{"compound": "ZnTe/MgS1−xTex (x = 0.5) heterojunction on a (001) GaSb substrate", "method": "HSE06+SOC", "conduction-band offset (second layer minus the first layer) [eV]": 0.058, "valence-band offset (first layer minus the second layer) [eV]": 0.941, "theoretical Eg(first layer) [eV]": 1.959, "theoretical Eg(second layer) [eV]": 2.958}
{"compound": "ZnTe/MgSe1−xTex (x = 0.25) heterojunction on a (001) GaSb substrate", "method": "HSE06+SOC", "conduction-band offset (second layer minus the first layer) [eV]": -0.232, "valence-band offset (first layer minus the second layer) [eV]": 1.185, "theoretical Eg(first layer) [eV]": 1.959, "theoretical Eg(second layer) [eV]": 2.912}
{"compound": "tetragonal TiAlN2(001) [rock salt (100)] grown on rhombohedral AgScO2(01-12)", "method": "r2SCAN+rVV10", "remark": "this method failed a lab check: work of separation", "interface separation energy [J/m²]": 1.71}
{"compound": "Al0.4375Ga0.5625As0.5625Sb0.4375/In0.375Al0.125Ga0.5As heterojunction on a (001) InP substrate", "method": "HSE06+SOC", "conduction-band offset (second layer minus the first layer) [eV]": -0.620, "valence-band offset (first layer minus the second layer) [eV]": 0.172, "theoretical Eg(first layer) [eV]": 1.291, "theoretical Eg(second layer) [eV]": 0.843}
{"compound": "L12 VRh3(111) grown on rhombohedral Ti5Al2C3(0001)", "method": "r2SCAN+rVV10", "interface separation energy [J/m²]": 5.51, "smallest cross-interface atomic separation [Å]": 2.50, "ΔΦ (film relative to the substrate) [eV]": 0.37}
{"compound": "S_Si at the abrupt SiO2/Si(111) interface", "system": "areal density 1.95 × 10¹⁴ cm⁻²", "method": "r²SCAN", "remark": "another sort of site lies lower; energies inside the oxide are probably several eV too high; a lone dopant may differ; an idealized interface; this method failed its lab check", "energy at the O site in bulk SiO2 relative to the main interface site [eV]": -0.98, "energy at the Si site in bulk SiO2 relative to the main interface site [eV]": 8.26}
{"compound": "monolayer HfSSe stacked on monolayer MoxW1−xSe2 (x = 0.25)", "method": "r2SCAN+rVV10", "interlayer binding energy [meV Å⁻²]": 15.67, "interlayer distance [Å]": 3.541, "interlayer dipole step [eV]": 0.066}
{"compound": "Sc5Si3/AlGaN2(0001) Schottky junction", "method": "r²SCAN", "areal energy density of the interface [J/m²]": -0.71}